First-principles data

Q: What does PET-OMAD-S (machine-learned potential) give for cubic Li2AuIn [F-43m] (at 5 GPa)?
A: The lowest Γ-point phonon frequency excluding acoustic modes (imaginary reported as negative) is 140.9 cm^-1.

Q: What does DFT (PBEsol) give for chalcopyrite CuGaSe2 [I-42d] (-0.5% uniaxial strain along [110])?
A: The lowest Γ-point phonon frequency excluding acoustic modes (imaginary reported as negative) is 63.23 cm^-1.

Q: What does PET-OMat-S (machine-learned potential) give for CoAl3 [P4/mmm] (+2.4% biaxial strain in the (001) plane, other dimensions held)?
A: The lowest Γ-point phonon frequency excluding acoustic modes (imaginary reported as negative) is 18.13 cm^-1.

Q: What does DFT (PBEsol) give for rhombohedral B5P3As2 [R3m]?
A: The lowest Γ-point phonon frequency excluding acoustic modes (imaginary reported as negative) is 105.6 cm^-1, the average electronic part of the relative permittivity is 9.571, the isotropically averaged refractive index n(λ → ∞) is 3.094 and the birefringence (n_e − n_o) is 0.015.

Q: What does EAM (force field) give for Co2NiCu [Imm2]?
A: The lowest Γ-point phonon frequency excluding acoustic modes (imaginary reported as negative) is 127.2 cm^-1.

Q: What does GFN1-xTB (tight binding) give for rhombohedral GaAs [R-3m] (on the lattice of GaP)?
A: The lowest Γ-point phonon frequency excluding acoustic modes (imaginary reported as negative) is 22.38 cm^-1.

Q: What does SevenNet-0+D3(BJ) (machine-learned potential) give for orthorhombic Ga2InN3 [Immm]?
A: The lowest Γ-point phonon frequency excluding acoustic modes (imaginary reported as negative) is -228.9 cm^-1.

Task: estimate the SevenNet-l3i5 (machine-learned potential) result for orthorhombic KFeHf2O6 [Amm2].
Answer: lowest Γ-point phonon frequency excluding acoustic modes (imaginary reported as negative) 32.52 cm^-1

Q: What does rev-vdW-DF2 give for a sheet of PtSe (on the lattice of PtTe)?
A: The lowest Γ-point phonon frequency excluding acoustic modes (imaginary reported as negative) is 97.24 cm^-1.

Q: What does DFT-LDA give for wurtzite AlAs [P63mc] (+1.5% biaxial strain in the (0001) plane)?
A: The lowest Γ-point phonon frequency excluding acoustic modes (imaginary reported as negative) is 68.82 cm^-1 and the average electronic part of the relative permittivity is 9.592.
In the lab, unstrained AlAs (zincblende, F-43m) shows an electronic permittivity of 8.16.

Q: What does DFT (PBE) give for trigonal GaAl2Sb2As [P3m1] (+3% biaxial strain in the (10-10) plane, other dimensions held)?
A: The lowest Γ-point phonon frequency excluding acoustic modes (imaginary reported as negative) is 46.77 cm^-1.

Task: estimate the DFT (PBE) result for rhombohedral ZrTaSi2 [R-3m].
Answer: lowest Γ-point phonon frequency excluding acoustic modes (imaginary reported as negative) 135.9 cm^-1